compound & space group & theory & result & measured \\
\hline
inverse perovskite Ti₃InN & - & DFT-PBEsol & density 6.33 g/cm³; energy above competing phases 14 meV/atom; states at Fermi level 0.92 per eV per atom & density = 6.15 g/cm³ (cubic, X-ray density) \\
orthorhombic Mg1 Pt2 Sn2 & Pmmn, #59 & r2SCAN+rVV10 & density 11.10 g/cm³; energy above competing phases 46 meV/atom; cohesive energy 4.83 eV/atom; states at Fermi level 0.28 per eV per atom & - \\